Computed values

1. Mn2TiGa (space group P4/mmm): r2SCAN meta-GGA Vzz(Mn) -3.12 ×10²¹ V/m², electric field gradient asymmetry η at the manganese nucleus 0.06, magnitude of e²qQ/h at the Mn site 24.9 MHz, highest nuclear quadrupole resonance frequency of manganese 7.47 MHz, Vzz(Ti) -1.82 ×10²¹ V/m², electric field gradient asymmetry η at the titanium nucleus 0.00
2. intermetallic ScPd5Au6 (space group Immm): r2SCAN meta-GGA optical reflectivity R at 450 nm 55 %, optical reflectivity R at 550 nm 56 %, optical reflectivity R at 633 nm 58 %, optical reflectivity R at 650 nm 59 %
3. rubidium yttrium magnesium bromide RbYMgBr6 (space group P-31c): r²SCAN+rVV10 energy above the ground-state hull 27 meV atom⁻¹, cohesive energy of the solid 3.73 eV/atom, mass per unit volume 3.53 g/cm3
4. Ca5As2OS (space group Cmc21): r2SCAN meta-GGA n(As 4s) per atom summed over filled states 1.8, normalized first moment of the occupied As 4s projected density of states about the VBM -9.49 eV, n(As 4p) per atom summed over filled states 5.0, normalized first moment of the occupied As 4p projected density of states about the VBM -1.34 eV, n(O 2p) per atom summed over filled states 5.4, normalized first moment of the occupied O 2p projected density of states about the VBM -3.50 eV
5. TiSiAs (space group P4/nmm): r2SCAN meta-GGA absorption cross section per particle volume (C_abs/V) for a small sphere immersed in water, 400 to 700 nm 7.9 μm²/μm³, absorption cross section per particle volume (C_abs/V) for a small sphere immersed in water, 700 to 1350 nm 5.8 μm²/μm³
6. intermetallic V2W4Mo (space group P1): r2SCAN meta-GGA free-carrier plasma frequency 6.02 eV, Fermi velocity vF (rms) 6.89 ×10⁵ m/s, resistivity–mean free path product (ρλ) 9.99 ×10⁻¹⁶ Ω m², plasma frequency along the direction where it is lowest 5.79 eV, highest plasma frequency ωp in any direction 6.29 eV, electrical resistivity times electron mean free path (ρ·λ) for transport along the best axis 9.49 ×10⁻¹⁶ Ω m²
7. lithium tantalum iridium antimonide LiTa3Ir4Sb4 (space group I-42m): r2SCAN meta-GGA conduction-band density-of-states effective mass 0.51 mₑ, CB effective density of states at 300 K 9e+18 cm⁻³, energy distance from the lowest conduction band to the next 0.27 eV, mh 0.99 mₑ, density of states effective mass of holes 3.4 mₑ, NV (300 K) 1.6e+20 cm⁻³
8. intermetallic PdIn (space group C2/m): r2SCAN meta-GGA Bader volume averaged over Pd sites 18.8 Å^3, Bader volume averaged over In sites 18.6 Å^3
9. intermetallic Tc3Ru (space group P63/mmc): r2SCAN meta-GGA n(Tc 4d) per atom summed over filled states 6.0, occupied Tc 4d band center relative to the Fermi level -2.74 eV, n(Ru 4d) per atom summed over filled states 7.2, occupied Ru 4d band center relative to the Fermi level -2.90 eV
10. sodium neodymium osmium oxide NaNd2OsO6 (space group P21/c): r2SCAN meta-GGA elastic constant C11 195 GPa, elastic constant C12 104 GPa, elastic constant C13 75.2 GPa, elastic constant C22 210 GPa, elastic constant C23 91.9 GPa, elastic constant C33 189 GPa
11. NaPuVCl6 (space group P-31c): r²SCAN+U energy above the ground-state hull 23 meV atom⁻¹, mass per unit volume 3.70 g/cm3
12. RhIr2Ga3 (space group P4/mmm): r2SCAN meta-GGA absorptive part of the interband relative permittivity at 3 eV 13, absorptive part of the interband relative permittivity at 5 eV 6.0